First-principles data

* bare MgO(100), surface Mg atom (bonded to 5 O, and to O of the adsorbate; 0.1 Å above the adsorbate-free surface's top heavy atom) beside intact adsorbed iPrOH, coverage 0.71 per nm²: r2SCAN on r2SCAN+rVV10 geometries ground-state QTAIM charge of Mg 1.68 e, final-state Bader charge of Mg, including the core-hole charge 2.29 e